Sc5Si4 (C2/m) / PET-MAD-S 1.6 (machine-learned potential) / B0 86 GPa
LaPt2Ge2 (I4/mmm, no. 139) / HSE06 hybrid DFT (remark: doubtful: it includes the strain energy of another functional's geometry) / ΔHf -1.01 eV per atom
CdBe4S3Te2 (Imm2, no. 44), shear strain of +3.38% between the [001] and [100] directions / LAK / hole effective mass (harmonic mean over directions) 0.452 m₀
LiYTi2O6 (R3, no. 146), ε_[11-20] = +1%, uniaxial / DFT (PBEsol) (remark: doubtful) / average electron effective mass 1.88 m₀